| Crystal | Space group | Case | Theory | Calculated bandgap energy [eV] | expt. |
|---|---|---|---|---|---|
| VCr$_{4}$Al | - | (101)-oriented film, t ≈ 8 Å, outermost Cr atoms replaced with W | DFT (r2SCAN) | 0.0 | - |
| BaCu2In | P63/mmc | (10-10) surface, 7.8 Å film | DFT (LDA) | 0.0 | - |
| MnSnS3 | P21/m | - | hybrid DFT (HSE06) | 0.0 | - |
| ordered WVS₂.₅Te₁.₅ | No. 6 | - | r2SCAN+D3(BJ) | 0.0 | - |
| SrPbSe2 | P4/mmm | - | hybrid DFT (HSE06) | 1.3 | - |
| ScTi$_{4}$Rh$_{5}$ | P4/mmm | (110) surface plane, 8.4 Å thick layer | HSE12s | 0.0 | - |
| RbBeF$_{3}$ | P2$_{1}$2$_{1}$2$_{1}$ | (001) surface plane, 18.8 Å thick layer | hybrid DFT (HSE06) | 8.3 | - |
| TaRhZn2 | Cmm2 | - | DFT-PBEsol | 0.0 | - |
| CaYAuAg | F-43m | (110) surface, 5.0 Å film | vdW-DF-C09 | 0.0 | - |
| SrSiAs$_{2}$ | I$\bar{4}$2d | (110) surface plane, 7.5 Å thick layer | N12-SX | 1.9 | - |
| HfCoSi$_{2}$ | Cmcm | - | hybrid DFT (HSE06) | 0.0 | - |
| ordered NbNiGe$_{0.5}$Si$_{0.5}$ | Pmc2$_{1}$ | (010) surface plane, 14.2 Å thick layer | HSE12 | 0.0 | - |
| CuInS$_{2}$ (copper indium sulfide) | Pna2$_{1}$ | (010) surface plane, 3.9 Å thick layer | HISS | 2.7 | bulk CuInS2 (phase not stated): band gap 1.55 eV (77 K) |
| Os$_{3}$As$_{2}$ | P$\bar{3}$m1 | - | hybrid DFT (HSE06) | 0.0 | - |
| ordered AgGaS$_{0.5}$Te$_{1.5}$ | C2 | - | PBE0 | 2.0 | - |
| VMo | - | (001) film, about 12 Å thick ({100} on the underlying cubic axes) | PBEsol+SOC | 0.0 | - |
| Ag$_{2}$Nb$_{3}$Se$_{6}$Te | Amm2 | - | DFT (r2SCAN) | 0.0 | - |
| Ca$_{2}$AlF$_{8}$ | - | (100)-oriented film, around 13 Å in thickness, indices relative to the ordered structure's axes, outermost Ca exchanged for Sr | DFT-PBEsol | 0.0 | - |
| CaMg$_{2}$Rh | Pnma | (010) surface plane, 7.8 Å thick layer | HISS | 0.0 | - |
| Li$_{3}$Nb$_{2}$VCo$_{3}$Al$_{3}$ | Cc | - | r2SCAN+rVV10 | 0.2 | - |
| Hf$_{5}$TaFe$_{4}$ | P4/mmm | (110) surface plane, 8.8 Å thick layer | hybrid DFT (HSE06) | 0.0 | - |
| TiRuPtAl | P4mm | (110) surface plane, 8.9 Å thick layer | DFT (r2SCAN) | 0.0 | - |
| TiPdSi | Pnma | (010) surface plane, 3.7 Å thick layer | r2SCAN+D3(BJ) | 0.0 | - |
| TaPt | Pmma | (100) surface plane, 16.1 Å thick layer | DFT (r2SCAN) | 0.0 | bulk TaPt (phase not stated): band gap 0 eV (a metal, no gap) |